Calculated properties

Compound  Symmetry  Theory  Density [g/cm³]  Mean distance to the nearest neighbour [Å]  Lattice constant a [Å]  Lattice constant c [Å]  Mean distance from the Ta site to its 4 nearest neighbours [Å]
TaSn  No. 187  DFT (PBE)  8.576  2.800  4.849  2.849  2.812